{"formula": "c-boron arsenide", "case": "interstitial P atom", "xc": "DD-RSH-CAM", "remark": "a lower state may be missing; this method missed its lab check", "max. stable charge state q [e]": 1, "lowest stable defect charge state [e]": -1}
{"formula": "Ge(001) 2×1 surface without co-adsorbates", "case": "reaction H* + Cl* → HCl(g) (recombinative desorption) at neighbouring atoms of two dimers in one row (Ge-H and Sn-Cl), surface supercell of 2.56 nm²", "xc": "rev-vdW-DF2//r2SCAN+rVV10", "remark": "r2SCAN+rVV10 missed its lab check on barriers; the saddle may be that of another motion", "E_a [eV]": 1.13, "ΔE‡_rev (adsorbed products) [eV]": 0.11, "energetic span of the reaction path, desorption included (largest rise from any state to a later one) [eV]": 1.31}
{"formula": "dissociation of adsorbed Al(CH3)2I into adsorbed Al(CH3)2 and I on Mo(111)", "xc": "rev-vdW-DF2", "remark": "this method puts whole depositions too far uphill", "reaction energy for separately adsorbed reactants and products [eV]": -0.49}
{"formula": "the gas-phase ion-pair formation e⁻ + Ir(CO)(NO) → Ir(CO)⁺ + NO⁻ + e⁻", "xc": "r2SCAN-D4//ωB97X-D3(BJ)", "remark": "not checked against measurements", "0 K thermochemical threshold energy [eV]": 11.46}